DFT results

PBEsol gives the (11-20) surface of TiV2C2 (R-3m) (7.3 Å film) a surface energy γ of 3.56 J/m².